Simulation summary

ordered Hf0.5Zr0.5O2 in Pc, no. 7, nearest-neighbor La_Zr–W_Hf pair, polar orthorhombic phase, Hf and Zr in alternate (001) planes, charge -2, spin 3/2, about C1 symmetry, nucleus: O with 1 Hf at 2.05 Å, 1 W at 2.11 Å, 1 Zr at 2.18 Å and 1 La at 2.83 Å, 2.11 Å from the atom with the most spin by DD-PBE0 on HSE06 geometries (remark: the sign means little, as η is near 1) => nuclear quadrupole coupling constant of ¹⁷O -1.96 MHz
monoclinic HfO2, nearest-neighbor F_O–Nb_Hf pair, charge -1, spin 1/2, on the O site with 3 Hf at a mean 2.08 Å, about C1 symmetry, nucleus: O with 3 Hf at 2.12 to 2.20 Å and 1 Nb at 2.28 Å, 2.28 Å from the atom with the most spin by r2SCAN on HSE06 geometries (remark: this charge is never the stable one) => nuclear quadrupole coupling constant of ¹⁷O -0.93 MHz, Voronoi atomic spin population ρ 0.045 electrons
theta-Al2O3, nearest-neighbor Hf_Al–H_i pair, charge +1, spin 1/2, on the Al site with 6 O at a mean 1.93 Å, about Cs symmetry, nucleus: O with 1 H at 1.09 Å and 3 Al at 1.83 to 2.01 Å, 1.09 Å from the atom with the most spin by r2SCAN on HSE06 geometries (remark: this charge is never the stable one) => nuclear quadrupole coupling constant of ¹⁷O -3.77 MHz, Voronoi atomic spin population ρ 0.127 electrons
HfSiO4 in I41/amd, F on O's site next to a vacancy of O, charge -2, spin 1/2, about Cs symmetry, nucleus: O with 1 Si at 1.75 Å and 2 Hf at 2.08 to 2.20 Å, 3.91 Å from the atom with the most spin, mean of 2 alike by r2SCAN on HSE06 geometries (remark: the sign means little, as η is near 1) => nuclear quadrupole coupling constant of ¹⁷O -2.93 MHz
β-Ga2O3 in C2/m, no. 12, nearest-neighbor Fe_Ga–Mg_Ga pair, charge +1, spin 3/2, on the Ga site with 6 O at a mean 2.00 Å and the Ga site with 6 O at a mean 2.00 Å, about C1 symmetry, nucleus: O with 1 Fe at 1.91 Å, 2 Ga at 1.91 to 2.07 Å and 1 Mg at 2.20 Å, 1.91 Å from the atom with the most spin by r2SCAN on HSE06 geometries (remark: the ground state is unsure) => nuclear quadrupole coupling constant of ¹⁷O -5.61 MHz, Voronoi atomic spin population ρ 0.022 electrons
baddeleyite (ZrO2), Sc_Zr, charge +1, spin 1, about C1 symmetry, nucleus: O with 2 Zr at 2.04 to 2.08 Å and 1 Sc at 2.17 Å, 2.57 Å from the atom with the most spin by r2SCAN on HSE06 geometries (remark: a lower, rearranged state exists) => nuclear quadrupole coupling constant of ¹⁷O -2.20 MHz, Voronoi atomic spin population ρ 0.119 electrons
rutile TiO2, Ta_Ti, charge 0, spin 1/2, about C2v symmetry, nucleus: O with 3 Ti at 1.86 to 2.03 Å, 2.03 Å from the atom with the most spin, mean of 2 alike, the higher in isotropic coupling's size of 2 such by PBEsol on HSE06 geometries (remark: the defect's images may have set the spin's place; the sign means little, as η is near 1) => nuclear quadrupole coupling constant of ¹⁷O 0.89 MHz
wurtzite ZnO in P63mc, S on O's site next to a vacancy of O, charge +1, spin 1/2, about Cs symmetry, nucleus: O with 4 Zn at 1.93 to 2.00 Å, 3.71 Å from the atom with the most spin, mean of 2 alike by r2SCAN on HSE06 geometries (remark: this charge is never the stable one) => nuclear quadrupole coupling constant of ¹⁷O -0.85 MHz, Voronoi atomic spin population ρ 0.023 electrons
MgO in Fm-3m, F on O's site next to Sc on Mg's site, charge 0, spin 1, about Cs symmetry, nucleus: O with 6 Mg at 2.06 to 2.14 Å, 3.62 Å from the atom with the most spin by r2SCAN on HSE06 geometries (remark: the ground state is unsure) => nuclear quadrupole coupling constant of ¹⁷O 0.23 MHz, Voronoi atomic spin population ρ 0.052 electrons
alpha-quartz SiO2, nearest-neighbor Mg_Si–Mg_Si pair, charge -1, spin 1/2, about C1 symmetry, nucleus: O with 1 O at 1.32 Å and 1 Si at 1.70 Å, 1.32 Å from the atom with the most spin by r2SCAN on HSE06 geometries => nuclear quadrupole coupling constant of ¹⁷O -13.7 MHz, Voronoi atomic spin population ρ 0.267 electrons
C-type Y2O3, nearest-neighbor F_O–N_O pair, charge -1, spin 1/2, about C1 symmetry, nucleus: O with 4 Y at 2.21 to 2.29 Å, 2.25 Å from the atom with the most spin by PBEsol on HSE06 geometries (remark: this charge is never the stable one; the sign means little, as η is near 1) => nuclear quadrupole coupling constant of ¹⁷O 0.80 MHz